Computed values

formula & space group & case & functional & remark & vanadium-51 quadrupolar coupling C_Q [MHz] & η_Q \\
\hline
4H-SiC & P63mc & Cl on C's site next to vanadium (V, which isn't a vacancy) on Si's site, 4H polytype, charge 0, spin 1, on the quasi-cubic site of C and the quasi-cubic site of Si, about Cs symmetry, nucleus: V with 4 C at 1.98 to 2.46 Å and 1 Cl at 2.35 Å, part of the defect and with the most spin & DFT-HSE06 & not checked against measurements & -3.95 & 0.05 \\